| formula | case | method | remark | result |
|---|---|---|---|---|
| tantalum interstitial in amorphous InGaZnO4 | charge state +5, EF at midgap, averaged over the lowest-energy site of each cell | DD-PBE0 on r2SCAN geometries | not checked against measurements; a learned potential made the glass | E_sol (ref. free Ta atom) -17.53 eV |
| baddeleyite (zirconia) | Hf_Zr–F_O center, charge 0, spin 1/2, on the O site with 3 Zr at a mean 2.09 Å, about C1 symmetry, nucleus: F with 1 Hf at 2.12 Å and 2 Zr at 2.23 to 2.29 Å, part of the defect, 2.23 Å from the atom with the most spin | r2SCAN on HSE06 geometries | in a test radical the isotropic part was over 25% off the all-electron value | isotropic part of the fluorine-19 hyperfine coupling 33.2 MHz; ¹⁹F dipolar hyperfine coupling T (A∥ = A_iso + 2T) 20.6 MHz |
| hydroxylated MgO(111), 13.1 bridging OH/nm² | reaction O-Mg(C5H5)* + O3 → O-Mg(C5H5O3)* (oxidant's insertion; following O-H* + MgCp2 → O-Mg(C5H5)* + CpH; the grafted Mg is bonded to one O and two OH of the surface), surface cell area 0.91 nm² | r2SCAN+rVV10 | an electron probably moves on adsorption; its electronic state is in doubt; the surface has already gained unpaired spins | ΔZPE_ads before reaction 0.00 eV |
| fluorinated (-111)-oriented slab of monoclinic ZrO2 with 18.0 × 10¹⁴ fluorine atoms per cm² | reaction Zr* + 4 F* + 3 HCl(g) → Zr vacancy + ZrFCl3(g) + 3 HF(g) at a top Zr atom (originally bonded to 6 F; already out on the surface, 6.4 Å from its lattice site), on a reconstructed surface, cell area 1.33 nm² | rev-vdW-DF2//r2SCAN+rVV10 | r2SCAN+rVV10 missed its lab check on which materials etch; the surface has many rebuilt forms, and lower ones may exist; the surface is metastable, as it has a lower form | overall energy of reaction per atom etched 2.69 eV |
| bare monoclinic HfO2(-111) | N atom (in C2H6N; bonded to 2 C, and to Hf of the surface) of the adsorbed product of the step SiH(NMe2)3 → SiH(NMe2)2* + NMe2*, coverage 0.76 per nm² | r2SCAN on r2SCAN+rVV10 geometries | the product may have lower forms | ground-state q_Bader(N) -1.29 e; atoms-in-molecules (AIM) charge on N with the core vacancy present and its charge counted -1.19 e; increase in the adsorbate's Bader electron population with the core hole (an overestimate of the charge transfer) 0.29 |
| amorphous form of In2O3 | In atom (bonded to 6 O; 3.08 Å from the defect) at two interstitial H from a split H2 (charge 0; as one H on metal and a hydroxyl; the metals nearest to either H are In at 1.9 Å, In at 2.1 Å, In at 2.6 Å, In at 2.6 Å and In at 3.1 Å) | r²SCAN | such values missed their lab check, which had only other elements; a learned potential made the glass; includes a lasting rearrangement of the glass | ¹¹⁵In quadrupolar coupling constant C_Q -220 MHz; EFG asymmetry parameter η 0.49 |
| Si(100)-(2×1):Cl with Cl–Si–Si–Cl dimers | C atom (in C4H11O3P; bonded to 2 H, C and P) of reacted BuPO3H2 (bonded to the surface, from which Cl came loose), adsorbed at an areal density of 0.42/nm² | HSE06 ΔSCF on r2SCAN+rVV10 geometries | not checked against measurements; other products may be lower | core-level C 1s binding-energy shift (relative to C bonded to 2 H, C and P in gaseous BuPO3H2) 0.30 eV |
| thermal ALD of Mo on Mo(111) from Mo(CH2CHCH2)Cp(CO)2, then HCOOH | doses: 10 Pa for 2 s then 100 Pa for 10 s, with 5 s purges | a mean-field microkinetic model on RPBE//rev-vdW-DF2 (worse than guessing on published processes) | this model missed its lab check; the precursor already loosens a ligand as it lands; the model has no sink for the precursor's carbon, so any that stays limits growth; saturation is unsure, as dense layers rebuild the surface; self-limited growth | net growth per cycle of molybdenum at a deposition temperature of 400 °C 1.8 atoms/nm² |
| gallium nitride | Zn_Ga–Li_Ga center, total spin moment of 1 μB in the -2 charge state and 0 μB in the -3 charge state | r²SCAN | the pair isn't bound at some charges; such values missed their lab check | reorganization energy in charge state -2, from the optimized geometry of charge state -3 0.43 eV; Huang-Rhys parameter for charge state -2, from the relaxed geometry of charge state -3 10; effective phonon frequency ħΩ for charge state -2 in the -2/-3 configuration coordinate diagram 34 meV; reorganization energy in charge state -3, from the optimized geometry of charge state -2 0.57 eV; Huang-Rhys parameter for charge state -3, from the relaxed geometry of charge state -2 12; effective phonon frequency ħΩ for charge state -3 in the -2/-3 configuration coordinate diagram 42 meV |
| TiN(111), with a full layer of NH in the places of the next N | surface N atom (bonded to H and 3 Ti, and to Hf of the adsorbate; donating an H bond to Cl; 0.1 Å above the adsorbate-free surface's top heavy atom; one of 2 alike) beside intact adsorbed HfCl4, coverage 1.08 per nm² | r2SCAN ΔSCF on r2SCAN+rVV10 geometries | its lab check passed, but had no case like this; an idealized termination | BE(N 1s) relative to the Fermi edge with single-line experimental calibration 396.93 eV; binding energy offset of the nitrogen 1s photoemission peak from the substrate's own peak -0.29 eV; N 1s initial-state shift vs. the substrate line -0.83 eV; final-state (screening) contribution to the N 1s binding energy shift from the substrate line 0.54 eV |
| ligand-exchange pathway from WH(O)Cl3 + BH3 to WH2(O)Cl2 + BH2Cl in the gas phase | - | collision theory for hard spheres 5 Å across | not checked against measurements; no saddle was found, and the real rate may be far lower | common logarithm of an upper bound on the second-order rate coefficient in cm³ molecule⁻¹ s⁻¹ at 100 °C in the infinite-pressure limit -9.2; common logarithm of an upper bound on the second-order rate coefficient in cm³ molecule⁻¹ s⁻¹ at 200 °C in the infinite-pressure limit -9.2; common logarithm of an upper bound on the second-order rate coefficient in cm³ molecule⁻¹ s⁻¹ at 300 °C in the infinite-pressure limit -9.1; common logarithm of an upper bound on the second-order rate coefficient in cm³ molecule⁻¹ s⁻¹ at 400 °C in the infinite-pressure limit -9.1 |
| amorphous InGaZnO_x (In/Ga/Zn molar ratio 1/1/4) | O atom (bonded to 1 In and 2 Zn; 2.95 Å from the defect) at interstitial H (charge -1; as a hydroxyl; nearest metals Zn at 2.5 Å, In at 2.6 Å, Zn at 2.9 Å, In at 2.9 Å and Zn at 3.4 Å) | LAK on r2SCAN geometries | such values missed their lab check; a learned potential made the glass; metals trap two of the electrons, and in HSE06 such forms are almost never as stable as charge +1; includes a lasting rearrangement of the glass | ¹⁷O NMR quadrupolar coupling parameter C_Q 4.45 MHz |